Crystal	System	Functional	Remark	Classical hole capture barrier at charge +2 from the configuration coordinate diagram [eV]	Marcus barrier for hole capture in charge state +2 [eV]
monoclinic hafnium oxide	copper interstitial defect (Cuᵢ), net magnetization 0 μB (q = +3), 1 μB (q = +2)	HSE06 hybrid DFT	the host also self-traps holes; such barriers missed their lab check, and real ones can be far lower	0.05	0.05